DFT results

At the harmonic transition-state theory on rev-vdW-DF2 level, the reaction C2H5* → CH3* + CH2* on Al-terminated γ-TiAl(110) (remark: this method missed its lab check on barriers; a lower minimum than the products' lies just after the saddle) shows a common logarithm of the rate constant of the back reaction in s⁻¹ per site, at 300 °C and unit coverages of -0.1.